Compound, System, Theory, Distance from central Al to ligand C [Å], Internuclear separation R(Al–As) [Å], Smallest angle between Al–As and Al–C bonds at the same Al atom [deg], ∠(As–Al–C)_max [deg], θ(C–Al–C) [deg]
gaseous AlMe2(AsH3)⁺, "singlet, cation of: (arsine)dimethylaluminium", ωB97X-D3(BJ), 1.917, 2.563, 107, 108, 144